Calculated properties

[LAK] NbSiC2 (space group P63mc, no. 186): theoretical band gap = 0.00 eV
[PBEsol] Zr2CN (space group P-3m1, no. 164): mean atomic volume = 12.3 Å3/atom
[rSCAN] pyrite-type palladium diarsenide (remark: doubtful: it includes the strain energy of another functional's geometry): ΔH_f = -0.34 eV per atom
[GLLB-SC] In2AlN3 (space group P-3m1, no. 164), +2.4% uniaxial strain along [0001], other dimensions held: hole effective mass m_h* harmonically averaged over directions = 0.741 m_0
[PBEsol] Al4SbAs3 (space group P-43m): hole effective mass m_h* harmonically averaged over directions = 0.196 m_0, Hill-averaged shear modulus G_H = 36.03 GPa, Hill-averaged Young's modulus = 91.56 GPa, highest phonon frequency at q = 0 for the cell used in the calculation = 382.0 cm^-1, ΔE_mix vs. F-43m AlAs and F-43m AlSb = 27.39 meV atom⁻¹, isotropic Poisson ratio (VRH) = 0.271
[SCAN] cubic perovskite CsCaBr3 (space group Pm-3m): mean atomic volume = 36.9 Å3/atom
[LDA (VWN)] rocksalt potassium iodide: theoretical band gap = 3.66 eV; vs experiment: band gap = 6.0 eV (rocksalt)
[LDA] indium phosphide (InP), -1.5% uniaxial strain along [111]: theoretical min. direct gap = 0.404 eV; vs experiment: unstrained InP (F-43m): band gap = 1.34 eV (298 K)